Computed values

* rutile GeO2 in P42/mnm, (001) surface, 8.7 Å film: rigid-ion Morse (force field) surface energy per unit area 2.47 J/m2
* SnGeO4 in P-421m, (0 0 1) face, 12.2-Å-thick slab: rigid-ion Morse (force field) surface energy per unit area 2.82 J/m2
* Si3C in R3m, (11-20) surface, 4.9 Å film: MEAM (force field) surface energy per unit area 1.92 J/m2
* MgHgZnS3 in P3m1, (11-20) surface, 6.0 Å film: DFT (PBEsol) surface energy per unit area 0.45 J/m2
* InGa4As5 in Imm2, (1 0 0) face, 8.3-Å-thick slab: DFT (LDA) surface energy per unit area 0.75 J/m2
* CuZnSe2 in R3m, (11-20) face, 7.8-Å-thick slab: PET-OMAD-S (machine-learned potential) surface energy per unit area 0.44 J/m2
* SrPbHf2O6 in I-42m, (100) surface, 11.4 Å film: WC (remark: doubtful: it includes the strain energy of another functional's geometry) surface energy per unit area 1.35 J/m2
* W2Mo3 in C2/m, (1 0 0) face, 19.2-Å-thick slab: EAM (force field) surface energy per unit area 2.54 J/m2
* NiSi in Pmmn, (1 0 0) face, 8.9-Å-thick slab: SevenNet-0 (machine-learned potential) (remark: doubtful) surface energy per unit area 1.21 J/m2
* rutile SnO2 in P42/mnm, (001) surface, 8.0 Å film: rigid-ion Morse (force field) surface energy per unit area 2.57 J/m2
* orthorhombic RuTe2, (1 0 0) face, 10.7-Å-thick slab: rev-vdW-DF2 (remark: doubtful: it includes the strain energy of another functional's geometry) surface energy per unit area 1.57 J/m2
* CoWP in Pnma, (0 0 1) face, 6.7-Å-thick slab: PET-OMAD-S (machine-learned potential) surface energy per unit area 2.66 J/m2
* FeCoB in Fmmm, (1 1 0) face, 3.6-Å-thick slab: DFT (PBE) (remark: doubtful: it includes the strain energy of another functional's geometry) surface energy per unit area 2.72 J/m2
* Cs2NaFeF6 in Fm-3m, (1 1 0) face, 6.1-Å-thick slab: LDA+U (remark: doubtful: it includes the strain energy of another functional's geometry) surface energy per unit area 0.56 J/m2
* CuAu-type LiBi, (1 1 0) face, 11.8-Å-thick slab: DFT (PBEsol) surface energy per unit area 0.43 J/m2
* Li4BaN2 in I41/amd, (110) surface, 5.4 Å film: DFT (PBEsol) surface energy per unit area 0.99 J/m2
* Mo2C in Pbcn, (0 0 1) face, 7.8-Å-thick slab: revPBE (remark: doubtful: it includes the strain energy of another functional's geometry) surface energy per unit area 3.12 J/m2
* hcp Al in P63/mmc, (10-10) surface, 4.9 Å film: DFT (PBE) surface energy per unit area 0.73 J/m2 [lab value: Al (fcc, Fm-3m): mean surface energy = 1.14 J/m²]
* MgZnO2 in P-6m2, (11-20) face, 3.5-Å-thick slab: rigid-ion Morse (force field) surface energy per unit area 1.12 J/m2
* NaSbSSe in R3m, (11-20) surface, 10.2 Å film: DFT (r2SCAN) (remark: doubtful: it includes the strain energy of another functional's geometry) surface energy per unit area 0.34 J/m2
* Cs2PdF6 in Fm-3m, (1 1 0) face, 12.6-Å-thick slab: DFT (PBEsol) surface energy per unit area 0.14 J/m2
* MgHfTiO5 in C2/m, (100) surface, 10.0 Å film: DFT (r2SCAN) (remark: doubtful: it includes the strain energy of another functional's geometry) surface energy per unit area 1.57 J/m2
* wurtzite ZnO in P63mc, (11-20) surface, 9.9 Å film: DFT (PBE) surface energy per unit area 0.90 J/m2
* Zr2CSn MAX phase, (11-20) face, 8.4-Å-thick slab: DFT (LDA) (remark: doubtful: it includes the strain energy of another functional's geometry) surface energy per unit area 2.20 J/m2